{"formula": "Ca2LaTaO6 (calcium lanthanum tantalum oxide)", "sg": "#7", "xc": "HSE06 hybrid DFT", "calculated bandgap [eV]": 5.8}
{"formula": "CuHg2GaTe4 (copper mercury gallium telluride)", "sg": "#121", "xc": "HSE06 hybrid DFT", "calculated bandgap [eV]": 0.6}
{"formula": "In3AsSe6", "sg": "#2", "xc": "DD-RSH-CAM with spin-orbit coupling", "calculated bandgap [eV]": 1.6}
{"formula": "IrS2", "sg": "Pnma", "xc": "HSE06 hybrid DFT", "calculated bandgap [eV]": 1.1, "experiment": "optical gap 0.9 eV (300 K, direct)"}
{"formula": "Sr7CaCr8O32 (strontium calcium chromium oxide)", "sg": "#1", "xc": "evGW0", "calculated bandgap [eV]": 5.8}
{"formula": "RaBe(AsO4)F", "sg": "#9", "xc": "HSE06 hybrid DFT", "calculated bandgap [eV]": 6.5}
{"formula": "PdBe7Sn8As16 (palladium beryllium tin arsenide)", "sg": "#82", "xc": "r2SCANh", "calculated bandgap [eV]": 0.0}
{"formula": "Ba3WO6 (barium tungsten oxide)", "sg": "#225", "xc": "HSE06 hybrid DFT", "calculated bandgap [eV]": 4.1}
{"formula": "Cs5P2I", "sg": "I4/mcm", "xc": "r2SCAN+rVV10", "calculated bandgap [eV]": 0.4}
{"formula": "Ag2Al2Te3S", "sg": "#5", "xc": "DD-RSH-CAM with spin-orbit coupling", "calculated bandgap [eV]": 2.4}
{"formula": "InAsTe3", "sg": "#14", "xc": "HSE06 hybrid DFT", "calculated bandgap [eV]": 1.1}
{"formula": "Cu2CdGeTe2Se2", "sg": "C2", "xc": "HSE06 hybrid DFT", "calculated bandgap [eV]": 0.7}